RbNaPtF₆ (#149) by SevenNet-0 (machine-learned potential) → isotropic shear modulus μ (Hill approximation) 8.12 GPa, Young's modulus E in the Hill approximation 21.45 GPa, C11 35.53 GPa, C12 20.24 GPa, C13 12.51 GPa, C33 24.83 GPa
Cs₂Ge₂TeSeS₄ (#1) by DFT-PBEsol (remark: doubtful) → directionally averaged hole effective mass (harmonic mean) 1.118 m_e